{"formula": "surface reaction Al(N(CH3)2)2F(ads) → Al(N(CH3)2)2(ads) + F(ads) on RhAl(110) with mixed Al/Rh termination", "xc": "rev-vdW-DF2", "length of the breaking Al-F bond in the transition state [Å]": 3.48, "magnitude of the TS imaginary frequency with the slab atoms held fixed [cm-1]": 16, "total net Bader charge of the adsorbed species in the TS geometry [e]": -0.45, "zero-point energy correction to the forward activation energy [eV]": -0.04}
{"formula": "product complex of the vapor-phase ligand redistribution Ga(CH3)3 + SiH2Cl2 → Ga(CH3)2Cl + SiH2ClCH3", "case": "singlet", "xc": "r²SCAN-D4//ωB97X-D3(BJ)", "remark": "not checked against measurements", "ΔH_298 with respect to the isolated reactants [kJ mol⁻¹]": -97.1}
{"formula": "InAs (F-43m) with Te on 6.25% of the As sites (1.1×10²¹ cm⁻³)", "case": "periodic array of neutral dopants, at the undoped r2SCAN+rVV10 lattice", "xc": "r²SCAN", "remark": "not checked against measurements", "difference in Fermi level depth in the conduction band (with SOC minus without, undoped host, rigid bands, equal electron count) [eV]": -0.004}
{"formula": "first transition state in the aqueous cleavage of the Si-N bond of Si(OSiH3)3-NHSiH3 (a cluster model of silicon oxynitride) by water", "case": "3 further explicit waters, in pure water, associative path; at this point: Si-O forms", "xc": "B3LYP-D4/C-PCM", "length of the Si–N bond to the leaving group [Å]": 1.724, "imag. freq. (abs. value) [cm-1]": 84, "Si-O distance (forming bond) [Å]": 2.246, "entering group–reaction centre–leaving group angle [degrees]": 84}
{"formula": "N on O's site in amorphous In-Ga-Zn oxide (In:Ga:Zn = 3:2:1)", "case": "at an O site originally bonded to Ga at 1.88 Å, Zn at 2.15 Å, In at 2.17 Å, Ga at 2.25 Å", "xc": "HSE06 (relaxed in HSE06)", "remark": "a learned potential made the glass; not checked against measurements, and a related check on crystals missed; the RPA puts such levels lower in energy; one site in one model", "transition level ε(+1/-1) measured down from the CBM [eV]": 1.22}
{"formula": "non-crystalline In-Ga oxide of metal composition In:Ga = 1:5", "case": "In atom (neighbours O at 2.13, 2.13, 2.14, 2.20, 2.23 and 2.27 Å; nearest metal Ga at 2.99 Å; 2.83 Å from the defect) at interstitial H (charge 0; as H on metal; nearest metals Ga at 2.2 Å, In at 2.8 Å, Ga at 2.8 Å, Ga at 3.0 Å and Ga at 3.1 Å)", "xc": "LAK on r²SCAN geometries", "remark": "a learned potential made the glass; the structure isn't a minimum in HSE06; this form is never the stable one in HSE06", "s contribution to the local spin moment in the PAW sphere [electrons]": -0.002, "p spin population ρp inside the atom's PAW sphere [electrons]": -0.003, "on-site d spin population (PAW sphere) [electrons]": 0.000}
{"formula": "amorphous InGaZnO4 cooled from the melt at 270 K/ps", "case": "O atom (bonded to 1 In and 2 Ga; 3.12 Å from the defect) at interstitial H (charge -1; as H on metal; nearest metals Ga at 1.5 Å, Zn at 2.5 Å, In at 2.6 Å, Zn at 2.9 Å and In at 3.3 Å)", "xc": "HSE06 on r²SCAN geometries", "remark": "such values missed their lab check; a learned potential made the glass; usually not the lowest form at this charge", "¹⁷O QCC (C_Q) [MHz]": 5.67}
{"formula": "non-crystalline In-Zn oxide of metal composition In:Zn = 1:3", "case": "O atom (neighbours Zn at 1.95 Å (which has 4 O), Zn at 1.98 Å (4 O), In at 2.08 Å (6 O), In at 2.08 Å (6 O)), defect-free, quenched sample 3, 1 eV broadening, energy scale calibrated to ZnO's measured peak", "xc": "r²SCAN with half a core hole", "remark": "such values missed their lab check; a learned potential made the glass", "O K-edge onset energy (σ = 0.25 Mb) [eV]": 532.16, "centre of gravity of the oxygen K-edge X-ray absorption spectrum over 528–548 eV [eV]": 539.12, "O K-edge XAS peak position (only peak) [eV]": 538.1}
{"formula": "Ga-As hydrolysis step in acidic wet etching of GaAs (modeled by the GaCl2(H2O)-AsH2 cluster) with aqueous H3O⁺", "case": "3 further explicit waters, etchant at 1 mol/L, hydrolysis", "xc": "PBE0-D3(BJ)/SMD//B3LYP-D4", "remark": "this method missed its lab check; the change with temperature is unreliable; the metal has fewer neighbors than in many solids, so may react far more easily than its film; the metal may hold too few waters; ωB97M-V's barriers on metals are below measured ones", "log₁₀(k_TST/s⁻¹) per bond (80 °C, [etchant] = 1 M)": 3.7, "log₁₀(k_TST/s⁻¹) per bond (160 °C, [etchant] = 1 M)": 3.4}
{"formula": "B + Al system (two neutral atoms in free space)", "case": "lowest electronic state found, spin-unrestricted", "xc": "scalar-relativistic r²SCAN", "⟨S^2⟩ at 0.07 Å separation": 0.00, "⟨S^2⟩ at 0.1 Å separation": 0.00, "⟨S^2⟩ at 0.125 Å separation": 0.00, "⟨S^2⟩ at 0.15 Å separation": 0.00, "⟨S^2⟩ at 0.2 Å separation": 0.00, "⟨S^2⟩ at 0.25 Å separation": 2.01}
{"formula": "OH-covered m-HfO2(-111) (terminal hydroxyls: 2.3 nm⁻², bridging hydroxyls: 2.3 nm⁻²)", "case": "tetrakis(dimethylamido)hafnium adsorbed, 1.31 nm² cell", "xc": "transition-state theory on HSE06-D3(BJ)//r²SCAN+rVV10", "remark": "not checked against measurements", "Arrhenius activation energy of molecular desorption at 250 °C [eV]": 2.98, "common logarithm of k_des in s⁻¹ for the molecularly adsorbed species leaving intact at 150 °C": -10.2, "common logarithm of k_des in s⁻¹ for the molecularly adsorbed species leaving intact at 250 °C": -3.4, "common logarithm of k_des in s⁻¹ for the molecularly adsorbed species leaving intact at 350 °C": 1.2, "common logarithm of k_des in s⁻¹ for the molecularly adsorbed species leaving intact at 450 °C": 4.5}
{"formula": "initially bare GaN(10-10), after adsorbing 12.2 F per nm²", "case": "removal of one surface atom as GaF3(g), 0.99 nm² cell", "xc": "r²SCAN+rVV10", "remark": "not checked against measurements; a rebuilt layer, which a real surface needn't reach; an upper bound", "lowest removal energy found among the sites, with any ligands supplied by the surface [eV]": 3.86}
{"formula": "cleavage of hydrogen from surface-bound CH3CH2CH3, with CH3CHCH3 and H both staying adsorbed, on tetragonal WSi2(112) terminated by silicon", "xc": "RPBE//rev-vdW-DF2", "transition-state energy referenced to the vapour-phase reactant [eV]": 1.79}
{"formula": "a single Cu adatom on one layer of pseudomorphic Pd on Cu(100)", "xc": "r²SCAN+rVV10", "remark": "the adatom is partly embedded, or the surface buckles under it; probably depends on the cell's size; the added element's arrangement is assumed", "adatom–surface-atom exchange energy [eV]": 0.056}
{"formula": "AlH2(CH2CHCH2) on Al/Ni-terminated NiAl(110)", "xc": "rev-vdW-DF2", "remark": "this method missed its lab check", "adsorption energy E_ads (negative = bound) [eV]": -2.12, "formation energy, ΔE_form, using solid Al, CH4 gas and H2 gas as references [eV]": 1.98}
{"formula": "Ti_6 on one layer of hexagonal BN (h-BN)", "case": "lowest form found, unreacted with the surface", "xc": "HSE06+D3(BJ)//r²SCAN+rVV10", "remark": "the same calculation in r2SCAN+rVV10 missed its lab check", "island binding energy per atom with respect to well-separated adatoms (> 0 if bound) [eV]": 1.70, "Eb = (E_slab + n E_atom − E_cluster/slab)/n [eV]": 2.37, "energy cost of dividing into two surface-bound clusters with 4 and 2 atoms [eV]": 3.57}
{"formula": "reaction Ru(dmbd)(CO)3* → Ru(dmbd)(CO)2* + CO* on Ru(10-15)", "case": "dmbd: 2,3-dimethylbutadiene", "xc": "harmonic transition-state theory on RPBE//rev-vdW-DF2", "remark": "a bond is so stretched that an adsorbate may be little more than its pieces; it probably has a faster way to split", "log10 of the reverse rate constant in s⁻¹ at 300 °C, per site at unit coverages": -6.8}
{"formula": "ordered Mg0.75Hg0.25", "sg": "R32", "case": "r2SCAN structure", "xc": "r²SCAN with spin–orbit coupling + Boltzmann transport with a constant mean free path", "remark": "the same calculation in r2SCAN missed its lab check; the mean Hall coefficient's sign depends on the scattering that is assumed", "ordinary Hall effect (OHE) coefficient in a weak a-axis magnetic field at 295 K (negative for electrons) [×10⁻¹⁰ m³/C]": -1.24, "low-field ordinary Hall coefficient RH at 295 K for B ∥ c [×10⁻¹⁰ m³/C]": -0.116, "direction-averaged ordinary low-field Hall coefficient RH at 295 K (negative for electrons) [×10⁻¹⁰ m³/C]": -0.868}
{"formula": "Al2SiO5 in the amorphous state", "case": "reaction Al-O + H2O → Al-OH + H-O of one molecule with one Al-O bond, at one 1.87 Å bond picked as typical, with the attacked Al bonded to 5 O, and the leaving O to 4 Al at angles of 84°, 123° and 138° to the bond", "xc": "transition-state theory on r²SCAN+rVV10", "remark": "not checked against measurements; a learned potential made the glass; other bonds change too; the search is unsure in glasses with a metal; the highest of 2 saddles; includes the molecule's move from another atom, where it may react more easily; no tunnelling or back reaction", "log10 of the first-order rate constant in s⁻¹ at 400 °C for a molecule adjacent to the bond": -2.7, "log10 of the first-order rate constant in s⁻¹ at 900 °C for a molecule adjacent to the bond": 4.3}
{"formula": "monoclinic ZrO2", "sg": "P21/c", "case": "interstitial Li, in the growth that favours it most, with chemical potentials relative to the elements of -0.55 eV for Li", "xc": "r²SCAN with HSE06 band edges", "remark": "a lower state may be missing; not checked against measurements", "formation energy E_f of the defect with charge +1 for a Fermi level at the top of the valence band [eV]": -3.31, "formation energy for EF in the middle of the band gap [eV]": -0.71}
{"formula": "*SiH3SiH2SiH2 → *SiH2SiH2 + *SiH3 on the Si-terminated (110) facet of Mo5Si3", "xc": "r²SCAN+rVV10//rev-vdW-DF2", "remark": "the same calculation in rev-vdW-DF2 missed its lab check; a bond is so stretched that an adsorbate may be little more than its pieces", "activation barrier relative to the adsorbed reactant [eV]": 0.33}
{"formula": "gaseous RhCp(C4H6)⁺", "case": "doublet, cation of: (butadiene)(cyclopentadienyl)rhodium", "xc": "ωB97X-D3(BJ)", "shortest distance from the central rhodium atom to a ligand carbon atom [Å]": 2.159, "longest Rh–C distance from the central atom to a ligand [Å]": 2.224, "C4H6-Rh-Cp angle [degrees]": 162}
{"formula": "alpha-quartz SiO2", "sg": "P3_221", "case": "(F_{i} + N_{O}) complex, charge -1, spin 1/2, about C1 symmetry", "xc": "r²SCAN on HSE06 geometries", "total spin population on the F atoms [electrons]": 0.09, "total spin population on the N atoms [electrons]": 0.84, "total spin population on the O atoms [electrons]": 0.06, "total spin population on the Si atoms [electrons]": 0.01}
{"formula": "aqueous-phase hydrolysis of the Ge-O linkage by water in the Ge(OH)F2-OGe(OH)3 cluster representing GeO2", "case": "3 further explicit waters, in pure water, associative path", "xc": "PBE0-D3(BJ)/SMD//B3LYP-D4", "remark": "this method missed its lab check", "Gibbs free energy of the reactant complex relative to the separated reactants at 25 °C [kJ mol⁻¹]": -0.5, "ΔG‡(TS1) vs. separated reactants (Ge–O formation, 25 °C) [kJ mol⁻¹]": 9.0, "relative free energy ΔG of the adduct IM1 at 25 °C (separated reactants taken as zero) [kJ mol⁻¹]": -7.2, "relative free energy of TS2 at 25 °C (Ge-O bond formation, separated reactants taken as zero) [kJ mol⁻¹]": 4.5, "second-intermediate free energy referenced to the free reactants (adduct, 25 °C) [kJ mol⁻¹]": -6.6, "Gibbs energy of the third reaction intermediate (adduct) minus the summed Gibbs energies of the individual reactants at 25 °C [kJ mol⁻¹]": 11.0}
{"formula": "one N atom replacing O in a Mo(110)/m-HfO2(010)/Mo(110) heterostructure enriched in O by 5.6 atoms/nm²", "case": "4.5 Å from the electrode's outer plane at interface 1, in the monoclinic HfO2, at a site bonded to 3 Hf, 9.4×10¹³ per cm²", "xc": "HSE", "remark": "one site in one model", "Bader charge transfer from defect to electrode, in electrons gained by the electrode": -0.39, "distance from the N atom to its nearest bonded neighbour, Hf [Å]": 2.03, "net atomic charge of N from Bader analysis [e]": -1.72}
{"formula": "gas-phase dissociative ionization e⁻ + ZnEtF → ZnF + C2H5⁺ + 2 e⁻", "xc": "B2GP-PLYP-D3(BJ)//ωB97X-D3(BJ)", "remark": "not checked against measurements", "thermodynamic energy threshold E_thr at 0 K [eV]": 11.03}
{"formula": "(110) silicon with a SiO2 overlayer", "case": "Si dangling bond (backed by three Si, a centre of the Pb family) near the interface, 0.9 Å into the Si from interface 2", "xc": "HSE", "remark": "one site in one model; this method failed its lab check", "vertical CTL (0 → -1) referenced to the Si VBM [eV]": 1.39, "E_relax after vertical transition (0 → -1) [eV]": 0.26, "vertical CTL (-1 → 0) referenced to the Si VBM [eV]": 0.74, "E_relax after vertical transition (-1 → 0) [eV]": 0.39, "mass-weighted structural difference between the equilibrium geometries in charge states 0 and -1 [amu^½ Å]": 2.8}
{"formula": "reactant complex of the gas-phase reaction HfCp2Cl2 + SiF(OH)(OSiH3)2 → Hf(OSiF(OSiH3)2)Cp2Cl + HCl", "case": "singlet; second reactant: a molecular model of a silanol beside a fluoride; surface modeled: silica", "xc": "PW6B95-D3(BJ)//ωB97X-D3(BJ)", "remark": "not checked against measurements", "ΔH_298 with respect to the isolated reactants [kJ mol⁻¹]": -44.6}
{"formula": "a-In–Ga–Zn–O with cation ratio In:Ga:Zn = 2:2:1", "case": "O atom (bonded to 3 In at 2.07 to 2.11 Å), defect-free, quenched sample 6", "xc": "HSE06 on r²SCAN geometries", "remark": "such values missed their lab check; a learned potential made the glass", "¹⁷O QCC (C_Q) [MHz]": 5.48}
{"formula": "MgO in the rock-salt structure with Sr occupying 1 of the 16 Mg sites in the cell", "case": "stress-free, space group Im-3m, pseudocubic axes a ≤ b ≤ c, single domain at 0 K and fixed strain", "xc": "GGA-PBEsol", "remark": "the same calculation in r2SCAN+rVV10 missed its lab check; r2SCAN+rVV10 misses the rise in permittivity seen in real (Be,Mg)O films", "average static permittivity ⟨εs⟩": 13.0, "static dielectric constant ε0 in the a direction": 13.0, "zero-frequency dielectric constant for E ∥ b": 13.0, "static k value in the c direction": 13.0}
{"formula": "NiSi2", "sg": "Fm-3m", "case": "freestanding 0.62 nm (111) film, 6 atomic layers, both faces Si-terminated and cut 0.78 Å above the next Ni layer, with 8 H atoms/nm² adsorbed in an ordered layer on the top face, 300 K, current along [10-1]", "xc": "RPBE on rescaled r²SCAN geometries", "remark": "not checked against measurements", "width-normalised ballistic conductance for a chemical potential shift of -0.2 eV [G₀/nm]": 6.52, "width-normalised ballistic conductance for a chemical potential shift of -0.1 eV [G₀/nm]": 5.78, "width-normalised ballistic conductance for a chemical potential shift of +0.1 eV [G₀/nm]": 3.74, "width-normalised ballistic conductance for a chemical potential shift of +0.2 eV [G₀/nm]": 3.11}
{"formula": "IrSi", "sg": "Pnma", "case": "freestanding 0.44-nm-diameter nanowire oriented along the [100] direction, 6 atoms per repeat, as Ir3Si3", "xc": "r²SCAN", "remark": "partly reconstructed from the ideal cut; magnetic here, unlike the bulk, perhaps spuriously", "maximum atomic magnetic moment [μ_B]": 0.25, "lowest signed atom-resolved magnetic moment (positive along the largest moment) [μ_B]": 0.02, "signed sum of atomic magnetic moments in the 6-atom cell [μ_B]": 0.52}